Computed values

At the PBE+D3(BJ) level, the (100) surface of LaCuAl3 (I4mm) (6.5 Å film) shows a density of states within about 0.2 eV of the Fermi level of 0.615 states/eV per atom.